DFT results

We ran PBEsol on Li8SrCaBi4 (P2/m) and found that its bulk modulus is 29 GPa.